DFT results

r2SCAN+U gives CuMoSbO6 (No. 102) an effective hole mass parallel to the ab plane of 5.2 mₑ and a c-axis hole effective mass of 12 mₑ. r2SCAN predicts that KY(CO3)2 (C2/c) has a C46 of 4.8 GPa. r2SCAN predicts that Ca5(PO4)3 (No. 176) has a small-sphere absorption in water over the 400–700 nm range of 4.1 μm²/μm³ and a small-sphere absorption in water over the 700–1350 nm range of 0.73 μm²/μm³. r2SCAN gives RhPt2 (No. 71) an Im ε_inter at ħω = 0.5 eV of 130, an Im ε_inter at ħω = 0.75 eV of 97, an Im ε_inter at ħω = 1 eV of 60, an Im ε_inter at ħω = 1.25 eV of 48, an Im ε_inter at ħω = 1.5 eV of 39 and an Im ε_inter at ħω = 2 eV of 26. r2SCAN gives VCrB4 (No. 119) a mean atomic volume of 7.8 Å³/atom. r2SCAN+U predicts that Ag3MnF8 (No. 148) has a d ln M/d ln V of -0.23 and a bulk modulus of 65.0 GPa. HSE06 gives C4H4N6O7 (No. 2) a calculated Eg (direct) of 4.02 eV and a calculated electronic band gap Eg with SOC included of 4.02 eV. r2SCAN+rVV10 gives SrRuSb2 (No. 129) an average partial charge on strontium by Bader partitioning of 1.40 e, an average partial charge on ruthenium by Bader partitioning of -0.54 e and an average partial charge on antimony by Bader partitioning of -0.43 e.